Computed values

[DFT (r2SCAN)] substitutional W on the Al site at the Σ3 (111)[1-10] symmetric tilt grain boundary of CsCl-type NiAl, substituting on the most open Al site, one solute atom per 0.57 nm² (remark: not checked against measurements): segregation energy relative to a substitutional site in bulk NiAl (negative = favorable segregation) = -0.71 eV